{"compound": "RuOs3Te4Se4", "space_group": "C2/m", "method": "B3PW91", "remark": "doubtful: it includes the strain energy of another functional's geometry", "enthalpy of mixing ΔH_mix from the P2/m end members OsTeSe and RuTeSe [meV atom⁻¹]": -0.711}